PBEsol+DMFT predicts that MnCo2Mg3 [P4/mmm] (on the lattice of MnCo2Tl3) has a largest lasting moment of a d shell in the paramagnet of 3.892 μB and a largest instantaneous moment of a d shell of 3.934 μB.